Computed values

With scalar-relativistic CCSD(T), we obtain for a neutral Ni atom interacting with a neutral Zn atom in vacuum (lowest state found, referenced to the free atoms) (remark: not checked against measurements) an interaction energy at a separation of 1.3 Å of 21.74 eV, an interaction energy at a separation of 1.4 Å of 13.32 eV, an interaction energy at a separation of 1.5 Å of 8.137 eV, an interaction energy at a separation of 1.6 Å of 4.916 eV, an interaction energy at a separation of 1.8 Å of 1.680 eV and an interaction energy at a separation of 2 Å of 0.215 eV. Calculations on an isolated pair of neutral Sc and Rb atoms (lowest electronic state found, relative to the separate atoms) with scalar-relativistic PBE0 (remark: not checked against measurements) yield an interaction energy at a separation of 1.2 Å of 64.37 eV, an interaction energy at a separation of 1.3 Å of 44.79 eV, an interaction energy at a separation of 1.4 Å of 31.42 eV, an interaction energy at a separation of 1.5 Å of 22.12 eV, an interaction energy at a separation of 1.6 Å of 15.57 eV and an interaction energy at a separation of 1.8 Å of 7.740 eV. Calculations on a neutral Be atom interacting with a neutral K atom in vacuum (lowest state found, referenced to the free atoms) with scalar-relativistic PBE0 (remark: not checked against measurements) yield an interaction energy at a separation of 1.3 Å of 10.46 eV, an interaction energy at a separation of 1.4 Å of 7.864 eV, an interaction energy at a separation of 1.5 Å of 6.172 eV, an interaction energy at a separation of 1.6 Å of 4.962 eV, an interaction energy at a separation of 1.8 Å of 3.198 eV and an interaction energy at a separation of 2 Å of 1.985 eV. With scalar-relativistic ωB97M-V, we obtain for a neutral Li atom interacting with a neutral Zr atom in vacuum (lowest state found, referenced to the free atoms) (remark: not checked against measurements) an interaction energy at a separation of 0.35 Å of 768.1 eV, an interaction energy at a separation of 0.4 Å of 554.2 eV, an interaction energy at a separation of 0.45 Å of 405.0 eV, an interaction energy at a separation of 0.5 Å of 300.8 eV, an interaction energy at a separation of 0.6 Å of 175.1 eV and an interaction energy at a separation of 0.7 Å of 108.8 eV. With scalar-relativistic CCSD(T), we obtain for an isolated pair of neutral He and W atoms (lowest electronic state found, relative to the separate atoms) (remark: not checked against measurements) an interaction energy at a separation of 0.1 Å of 9147.6 eV, an interaction energy at a separation of 0.125 Å of 6256.2 eV, an interaction energy at a separation of 0.15 Å of 4474.2 eV, an interaction energy at a separation of 0.2 Å of 2479.9 eV, an interaction energy at a separation of 0.25 Å of 1501.7 eV and an interaction energy at a separation of 0.3 Å of 978.7 eV. With scalar-relativistic LDA, we obtain for a neutral Ni atom interacting with a neutral Cu atom in vacuum (lowest state found, referenced to the free atoms) (remark: not checked against measurements) an interaction energy at a separation of 1.2 Å of 27.41 eV, an interaction energy at a separation of 1.3 Å of 15.41 eV, an interaction energy at a separation of 1.4 Å of 8.043 eV, an interaction energy at a separation of 1.5 Å of 3.515 eV, an interaction energy at a separation of 1.6 Å of 0.732 eV and an interaction energy at a separation of 1.8 Å of -1.953 eV. With scalar-relativistic LDA, we obtain for a neutral Cl atom interacting with a neutral Ru atom in vacuum (lowest state found, referenced to the free atoms) (remark: not checked against measurements) an interaction energy at a separation of 0.6 Å of 772.4 eV, an interaction energy at a separation of 0.7 Å of 467.6 eV, an interaction energy at a separation of 0.8 Å of 285.1 eV, an interaction energy at a separation of 0.9 Å of 170.1 eV, an interaction energy at a separation of 1 Å of 102.2 eV and an interaction energy at a separation of 1.1 Å of 61.83 eV. With scalar-relativistic CCSD(T), we obtain for an isolated pair of neutral He and Ar atoms (lowest electronic state found, relative to the separate atoms) (remark: the same calculation in r2SCAN missed its lab check on noble gases' repulsion below 80 eV) an interaction energy at a separation of 1.2 Å of 10.86 eV, an interaction energy at a separation of 1.3 Å of 7.833 eV, an interaction energy at a separation of 1.4 Å of 5.580 eV, an interaction energy at a separation of 1.5 Å of 3.935 eV, an interaction energy at a separation of 1.6 Å of 2.751 eV and an interaction energy at a separation of 1.8 Å of 1.314 eV. With scalar-relativistic MP2, we obtain for a neutral Fe atom interacting with a neutral Rb atom in vacuum (lowest state found, referenced to the free atoms) (remark: not checked against measurements) an interaction energy at a separation of 2 Å of 1.323 eV, an interaction energy at a separation of 2.2 Å of 0.588 eV, an interaction energy at a separation of 2.4 Å of 0.007 eV and an interaction energy at a separation of 2.6 Å of -0.326 eV. With scalar-relativistic Hartree-Fock, we obtain for a neutral Kr atom interacting with a neutral Zr atom in vacuum (lowest state found, referenced to the free atoms) (remark: not checked against measurements) an interaction energy at a separation of 2.2 Å of 3.200 eV, an interaction energy at a separation of 2.4 Å of 1.629 eV, an interaction energy at a separation of 2.6 Å of 0.860 eV, an interaction energy at a separation of 2.8 Å of 0.488 eV and an interaction energy at a separation of 3 Å of 0.305 eV. With scalar-relativistic LDA, we obtain for an isolated pair of neutral Mg and Xe atoms (lowest electronic state found, relative to the separate atoms) (remark: not checked against measurements) an interaction energy at a separation of 0.5 Å of 1225.6 eV, an interaction energy at a separation of 0.6 Å of 728.0 eV, an interaction energy at a separation of 0.7 Å of 450.9 eV, an interaction energy at a separation of 0.8 Å of 280.4 eV, an interaction energy at a separation of 0.9 Å of 179.1 eV and an interaction energy at a separation of 1 Å of 119.1 eV. Calculations on an isolated pair of neutral Ar and Pt atoms (lowest electronic state found, relative to the separate atoms) with scalar-relativistic MP2 (remark: not checked against measurements; lacks spin-orbit coupling, which matters here) yield an interaction energy at a separation of 1.6 Å of 7.978 eV, an interaction energy at a separation of 1.8 Å of 2.340 eV, an interaction energy at a separation of 2 Å of 0.362 eV, an interaction energy at a separation of 2.2 Å of -0.152 eV, an interaction energy at a separation of 2.4 Å of -0.157 eV and an interaction energy at a separation of 2.6 Å of -0.043 eV.